First-principles data

alpha-DyAl3 by r2SCAN => ΔEf -0.5 eV per atom
Er2Ta3Ir15 [P4/mmm] by r2SCAN => ΔEf -0.7 eV per atom
Rb2K2Ge9 [I4mm] by r2SCAN => ΔEf -0.1 eV per atom